When the (11-20) surface of HgZnS2 [P3m1] (7.9 Å film) is calculated with HSE06@PBE, the conduction band minimum below the vacuum level is 4.07 eV. We ran r²SCAN on the ScCdInO4(11-20) surface [R3m, rhombohedral] (5.1 Å thick) and found that its surface formation energy is 1.22 J m-2. When CsRb3Cl2Br2 [I4/mmm, tetragonal] is calculated with PET-OMAD-S (machine-learned potential), the compression modulus is 14 GPa. When the D023 zirconium trialuminide(100) surface [I4/mmm, tetragonal] (10.0 Å thick) is calculated with GGA-PBE, the work function is 4.29 eV. In the lab, ZrAl3 (phase not stated) shows a work function of 3.31 eV (1400 K, approximate). When N substituting for S in Ga4Se3S [P3m1] (1 in 4) is calculated with PBE+D3(BJ), the unit cell dimension a is 3.711 angstrom, the lattice constant c is 15.37 angstrom, the mean dopant-site bond length (CN = 3) is 1.962 angstrom and the lattice volume change on a per-atom basis is -3.204 %. When the potassium nitrate phase IV(010) surface [Pnma, orthorhombic] (10.6 Å thick) is calculated with r2SCAN+rVV10, the VBM depth below vacuum is 6.47 eV. We ran GFN1-xTB (tight binding) on Ga2AlAs3 [Pm, monoclinic] and found that its volume per atom is 23.2 Å^3/atom. We ran BLYP on the SnSi2(010) surface [Imm2, orthorhombic] (d_slab = 12.3 Å, hydrogen termination) and found that its E_surf with the bulk solid and H2 molecules as reference states is 0.115 J m-2. When the Ba2Sn(010) surface [Pnma, orthorhombic] (11.4 Å thick) is calculated with PET-OMAD-S+D3(BJ) (machine-learned potential), the surface formation energy is 0.66 J m-2. When the Hf(Ta) defect in Na2TaNbO6 [R3, rhombohedral] (1 of 4 replaced) is calculated with GGA-PBE, the net spin magnetic moment per cell is 1 μ_B and the largest on-site spin moment is 0.102 μ_B. We ran GGA-PBEsol on a neutral N vacancy (next to 6 Hf) in HfZrN2 [P-3m1] (32-atom cell) and found that its density of states N(E) averaged over approximately EF ± 0.4 eV is 0.304 states/eV per atom. We ran r²SCAN on Ta2NbN3 [R32, rhombohedral] and found that its formation energy is -1.36 eV atom⁻¹.